{"formula": "tetragonal CsRbReO4", "sg": "I-4", "xc": "LDA", "volume [Å³ per atom]": 26.3}
{"formula": "Zr5TaRu8Ga2", "sg": "P2/m", "case": "+1.6% biaxial strain in the (100) plane", "xc": "PBEsol", "volume [Å³ per atom]": 16.1}